Computed values

| formula | symmetry | system | method | result |
|---|---|---|---|---|
| L12 Fe3Ge | - | - | r2SCAN meta-GGA | lead of parallel spins over the best other order 157 meV per magnetic atom |
| AgAuI4 | P2/c | - | DFT (PBE) | net moment 0.00 μB/atom |
| tetragonal HfFr2Cl6 | I4/mmm | - | HSEsol | energy of formation -2.11 eV/atom |
| CsRb2Au3Bi2 | R-3m | - | HSE06 hybrid DFT | calculated band gap 1.35 eV |
| Ti9O | C2/m | - | DFT (PBE) | states at Fermi level 1.03 per eV per atom |
| hexagonal Ga2Mg3Y3Si | P-62m | - | r2SCAN meta-GGA | energy of formation -0.54 eV/atom |
| orthorhombic ThCuKS3 | Cmcm | - | r2SCAN+rVV10 | energy of formation -1.69 eV/atom |
| cubic Be16Ni7Hf6 | Fm-3m | - | r2SCAN meta-GGA | net moment 0.00 μB/atom |
| tetragonal Ir2CaAs2 | P4/nmm | - | r2SCAN+rVV10 | density 10.70 g/cm³; cohesive energy 5.36 eV/atom; states at Fermi level 0.343 per eV per atom |
| tetragonal ZrThO4 | P-4m2 | - | HSE06 hybrid DFT | calculated least direct gap 4.51 eV |
| orthorhombic Fe2RbF7 | Pmc21 | - | r2SCAN+U | density 3.78 g/cm³; energy above competing phases 1 meV/atom |
| trigonal WCrCl6 | P-31m | - | r2SCAN+U+rVV10 | energy of formation -1.18 eV/atom |
| Rb2NaTlW2O8 | P-3m1 | - | HSE06 hybrid DFT | calculated least direct gap 6.25 eV; density 5.57 g/cm³; energy above competing phases 9 meV/atom |
| tetragonal AlPd2Si2 | I4/mmm | - | r2SCAN meta-GGA | volume 16.0 Å³/atom |
| orthorhombic Fe3Cs2As4 | Ibam | - | r2SCAN meta-GGA | largest atomic moment 2.80 μB; magnetisation 0.00 T; lead of parallel spins over the best other order -270 meV per magnetic atom |
| monoclinic K2CSe3 | C2/c | gap: HSE06 | the Bethe-Salpeter equation (on r2SCAN's bands) | binding energy of the lowest singlet exciton by the Bethe-Salpeter equation 1.408 eV; height of the first bright exciton above the lowest singlet 757 meV; total oscillator strength of the first bright exciton 0.52 per nm³; best-polarised oscillator strength of the first bright exciton 1.6 per nm³; height of the lowest singlet exciton above the lowest triplet 216.9 meV |